Compound & Space group & Case & Method & Remark & Isotropic ²⁹Si hyperfine coupling a [MHz] & Axial ²⁹Si hyperfine coupling b (A∥ = a + 2b) [MHz] \\
\hline
Si-I & - & Os in an interstitial position, charge 0, spin 1, about Td symmetry, nucleus: Si with 4 Si at 2.36 Å, 6.08 Å from the atom with the most spin, mean of 24 alike & PBEsol on HSE06 geometries & the isotropic part lacks core polarization & -3.09 & -0.43 \\
beta-N4Si3 & - & Cr-on-Si substitution, charge -1, spin 3/2, about Cs symmetry, nucleus: Si with 4 N at 1.68 to 1.74 Å, 3.1 Å from the atom with the most spin & PBEsol on HSE06 geometries & the isotropic part lacks core polarization & -5.31 & -0.50 \\
quartz (O2Si) & P3_221, No. 154 & defect pair of a Ga-on-Si substitution and a N-on-O substitution, charge +1, spin 1/2, about C1 symmetry, nucleus: Si with 4 O at 1.58 to 1.73 Å, 2.83 Å from the atom with the most spin & r²SCAN on HSE06 geometries & the isotropic part lacks core polarization & 8.54 & -0.48 \\
4H-CSi & - & defect pair of a P-on-C substitution and a C-site vacancy, 4H polytype, charge +2, spin 1/2, on the quasi-cubic site of C and the quasi-cubic site of C, about C1 symmetry, nucleus: Si with 3 C at 1.84 to 1.88 Å, 3.23 Å from the atom with the most spin & hybrid DFT (HSE06) & the isotropic part lacks core polarization & -92.0 & -20.4 \\